DFT-PBEsol gives La$_8$SnSb$_3$Te$_4$ [#166] a mean density of states in a window of roughly ±0.4 eV centred on E$_F$ of 0.426 states/eV per atom.